Simulation summary

Within GFN1-xTB (tight binding), monoclinic Ge5 Si3 [Cm] (under biaxial strain of -1% in the (010) plane) (remark: without LO-TO splitting) is found to have a highest Γ-point phonon frequency of 339 1/cm. Within r2SCAN, YSc2Al3N6 [P3m1] (remark: without LO-TO splitting) is found to have a highest Γ-point phonon frequency of 745 1/cm. orthorhombic Ti-Fe compound TiFe [Cmmm] (fixed MnFe cell) was studied in MACE-MPA-0 (machine-learned potential) (remark: without LO-TO splitting), where its highest Γ-point phonon frequency equals 390 1/cm. Within r2SCAN, rhombohedral Al1 B2 Ga1 O7 Sr1 [R3] (under biaxial strain of -3% in the (0001) plane) (remark: without LO-TO splitting) is found to have a highest Γ-point phonon frequency of 1319 1/cm. pyrochlore lutetium titanate (-0.5% strain applied along the [001] axis) was studied in r2SCAN (remark: without LO-TO splitting), where its highest Γ-point phonon frequency equals 807 1/cm. Within PBEsol, tetragonal ZnInAlS4 (zinc indium aluminum sulfide) [I-4] (under biaxial strain of +3% in the (100) plane) (remark: without LO-TO splitting) is found to have a highest Γ-point phonon frequency of 428 1/cm. Within r²SCAN+rVV10, tetragonal silver tungsten sulfide (Ag2WS4) [I-42m] (fixed Ag2WSe4 cell) (remark: without LO-TO splitting) is found to have a highest Γ-point phonon frequency of 448 1/cm. Within rVV10, MoPtS2Se2 [P-6m2] (remark: without LO-TO splitting) is found to have a highest Γ-point phonon frequency of 310 1/cm.